ScCo2ZnGe2 [P-3m1] was studied in PBEsol+DMFT, where its calculated band gap equals 0.00 eV.

magnesium fluorotitanate (MgTiF6) [R-3] was studied in revPBE0+SOC, where its calculated band gap equals 7.66 eV.

GeSi2 [Imma] (-1% biaxial strain in the (001) plane) was studied in LDA, where its calculated band gap equals 0.25 eV.

Within mTASK, Cs2Pt3Te4 [Fmmm] is found to have a calculated band gap of 1.76 eV.